harmonic transition-state theory on RPBE//rev-vdW-DF2 run on *SiH₃N(C(CH₃)(NCH₃))(CH₃) → *Me-amd + *SiH₃ over Ir(111), Me-amd: N,N'-dimethylacetamidinate (remark: it probably has a faster way to split; only an estimate, as no saddle converged; a reactant or product has no intact minimum) finished: common logarithm of the rate constant of the back reaction in s⁻¹ per site, at 300 °C and unit coverages = 2.8
HSE06 on r2SCAN geometries run on amorphous InGaZnO₄ generated with a cooling rate of 3 K/ps, O atom (bonded to 2 In and 2 Zn; 3.93 Å from the defect) at interstitial H (charge -1; as a hydroxyl; nearest metals Ga at 2.4 Å, In at 2.5 Å, In at 2.8 Å, In at 3.2 Å and Zn at 3.3 Å) (remark: such values missed their lab check; a learned potential made the glass; it may ionize in a larger cell; metals trap two of the electrons, and in HSE06 such forms are almost never as stable as charge +1; includes a lasting rearrangement of the glass) finished: ¹⁷O quadrupole coupling constant (C_Q) = 2.07 MHz
LAK on r2SCAN geometries run on amorphous Ga-Zn oxide (Ga:Zn = 5:1), Ga atom (bonded to 5 O; to 4 O without the defect; 2.51 Å from the defect) at interstitial H (charge -1; as a hydroxyl; nearest metals Ga at 2.3 Å, Zn at 2.4 Å, Ga at 2.5 Å, Ga at 2.6 Å and Ga at 2.7 Å) (remark: such values missed their lab check; a learned potential made the glass; metals trap two of the electrons, and in HSE06 such forms are almost never as stable as charge +1; includes a lasting rearrangement of the glass) finished: C_Q(⁷¹Ga) = 15.6 MHz
transition-state theory on rev-vdW-DF2//r2SCAN+rVV10 run on otherwise H-covered Si(001) with a (2×1) reconstruction, reaction SiH3Cl(g) → SiH3* + Cl* (dissociative adsorption; SiH3 goes to the Ge atom and Cl to the Si atom) at neighbouring atoms of two dimers in one row (bare Si and bare Ge), surface cell area 2.36 nm² (remark: r2SCAN+rVV10 missed its lab check on barriers) finished: log10[k(800 °C)/s⁻¹], starting from the adsorbed state = 11.2, log10[k(1000 °C)/s⁻¹], starting from the adsorbed state = 11.4
one-shot HSE06 on r2SCAN+rVV10 orbitals and geometries run on unsupported 12-cation-layer ZrO₂ (110) slab cleaved from the tetragonal P42/nmc phase, pristine surface, indexed using lattice parameters 3.6, 3.6 and 5.2 Å (remark: not checked against measurements; it may have no barrier to the lower form; only metastable; the k-mesh can miss a band edge) finished: mean electron affinity χ of the two faces, referenced to the bulk conduction band minimum = 2.98 eV
r2SCAN+rVV10//rev-vdW-DF2 run on AlCl* → Al* + Cl* on Rh(111) (remark: the same calculation in rev-vdW-DF2 missed its lab check; the slab's lower magnetic state isn't used) finished: barrier height from the adsorbed reactant to the transition state = 0.95 eV, ETS relative to the gas-phase reactant = -2.91 eV
r2SCAN+rVV10 run on one H2 molecule on free-standing monolayer 1H-WSe2 with two Se vacancies, one in each face and as close as they can be (remark: r2SCAN+rVV10 missed its lab check on the few such cases measured; the molecule can also react with the sheet) finished: adsorption energy at the physisorption minimum (negative for binding) = -0.076 eV
hybrid DFT (HSE06) run on wurtzite Al0.75Sc0.25N with Y on 2.08% of the cation sites, stress-free, one quasi-random Al35Sc12YN48 cell (remark: not checked against measurements) finished: lattice parameter a = 3.234 angstrom, cell length c = 5.014 angstrom
ωB97X-D3(BJ) run on gaseous HfF(NMe2)2⁺, singlet, cation of: bis(dimethylamido)fluorohafnium finished: ZPE = 4.549 eV
B3LYP-D4/C-PCM run on second transition state in the aqueous cleavage of the Sn-O bond of Sn(OH)3-OZn(OH)(H2O)2 (a cluster model of an oxide of In, Ga, Zn or Sn, such as IGZO or ITO) by HF, 3 further explicit waters, etchant at 1 mol/L, a path on which the metal first binds the new group; at this point: 2 H transfers finished: length of the Sn–O bond to the leaving group = 2.313 angstrom, abs(ν_imag) = 634 cm⁻¹
DFT (r2SCAN) run on trinickel silicide in Pm3̄m, Ni vacancy (remark: not checked against measurements; uses lower magnetic states in which it wasn't relaxed) finished: activation volume for migration = 2.2 Å^3, Vineyard prefactor = 19 THz, absolute value of the saddle-point imaginary phonon frequency = 4.0 THz
transition-state theory on r2SCAN+rVV10 run on bare W(110) slab, reaction Hf(OtBu)4 → Hf(OtBu)3* + OtBu* (Hf(OtBu)4 = tetrakis(tert-butoxo)hafnium) at a full inhibitor layer of butylphosphonic acid (bound by BuPO3H2 → PC4H10O3* + ½ H2; 5.4 per nm²), 1.48 nm² surface unit cell, gas-phase pressure of 10 Pa (remark: not checked against measurements; a structure isn't fully relaxed; a surface atom is drawn up, over an unknown barrier; from a constrained structure, not a true saddle; the top may be a constrained point on the way into the layer; with estimated vibrations) finished: log10(ν / s⁻¹) of the reaction out of the adsorbed state at 250 °C = 9.7, log10(k/s⁻¹) from the adsorbed state at 250 °C = -83.1
transition-state theory on RPBE//r2SCAN+rVV10 run on α-cristobalite SiO2(101) with 4.9 single silanols per nm², reaction OH* + MeSO3H → O3SMe* + H2O (surface group's replacement), 1.63 nm² cell (remark: not checked against measurements) finished: log10[k(300 °C)/s⁻¹], starting from the adsorbed state = 0.4, log10[k(400 °C)/s⁻¹], starting from the adsorbed state = 2.2
HISS run on C dangling bond (backed by three Si, a C adatom over a second-layer C) near the interface of nitrided SiO2 on the polar faces of 4H-SiC, 0.5 Å into the amorphous SiO2 from interface 1, the Si face, (0001), of 4H-SiC against nitrided SiO2, total charge +1, reaction: C-H + H on an anion → bare C + H2 (remark: one path at one site in one model; the bonds that change differ from those named; an end point may not be fully relaxed; the path dips below its start; the reactants have a lower arrangement; the same calculation in HSE06 missed its lab check) finished: reaction energy, ΔE = 0.25 eV
RPBE//rev-vdW-DF2 run on CH₃C(O)NC(a) → CH₂C(O)NC(a) + H(a) on the Ru(101̄5) facet finished: barrier height from the adsorbed reactant to the transition state = 0.61 eV
transition-state theory on r2SCAN+rVV10 run on a-Si:H with 10 at.% H (H₁₂Si₁₀₈ model), reaction Si-Si + HF → Si-F + H-Si of one molecule with one Si-Si bond, at one 2.43 Å bond picked for a low product, with the attacked Si bonded to 4 Si, and the leaving Si to 4 Si at angles of 62°, 91° and 119° to the bond (remark: not checked against measurements; a learned potential made the glass; other bonds change too; some cells of the glass have a lower form; may be several orders of magnitude too high; the highest of 2 saddles; no tunnelling or back reaction) finished: log10 of the number of reactions per bond per second at 25 °C when equilibrated with the gas at 1 bar = 3.7